Computed values

Ni8SiGe7 (space group R3) by DFT-LDA (remark: doubtful: it includes the strain energy of another functional's geometry) → energy relative to the composition-weighted average of NiSi and NiGe in their P213 forms 5.275 meV/atom
Cs2F4Hg (001) surface (space group I4/mmm), 14.2 Å film by HSE06 hybrid DFT → ionization energy 6.1 eV
AuMgSc (space group P-62m), substitutional silver on the gold site (next to 3 Mg and 6 Sc), 1 in 9 by HSE06 hybrid DFT → DOS near EF (about ±0.4 eV) 0.659 states/eV per atom
Ru2PtNiAl4 (space group R-3m) by PET-OMat-S (machine-learned potential) → bulk modulus 186 GPa
Au3Pt2Y3 (space group P31m), neutral gold self-interstitial, 24-atom cell, from the pure elements by PET-OMat-S (machine-learned potential) → defect formation enthalpy ΔHf -0.1 eV
La2FeCoCGe2 (space group Cm) by OFR2 → DOS near EF (about ±0.2 eV) 0.612 states/eV per atom
AgAl2Ti (space group P4mm), neutral missing aluminum atom (next to 8 Al and 4 Ti), 32-atom cell by HISS → DOS near EF (about ±0.4 eV) 0.443 states/eV per atom
BaO3Pd (100) surface (space group C2/m), 9.7 Å film by r2SCAN meta-GGA → ionization energy 4.0 eV
As2HgK2Na2 (11-20) surface (space group R-3m), 13.3 Å film by HISS → ionization energy 3.6 eV
CdHgSeTe (11-20) surface (space group R3m), 4.5 Å film by HSEsol → ionization energy 5.9 eV
Au2BiPd2 (space group P4/mbm) by r2SCAN meta-GGA → DOS near EF (about ±0.2 eV) 0.449 states/eV per atom
Ge2Nb2Ti (space group P4/mbm), neutral missing niobium atom, 30-atom cell, from the pure elements by WC (remark: doubtful: it includes the strain energy of another functional's geometry) → defect formation enthalpy ΔHf 2.5 eV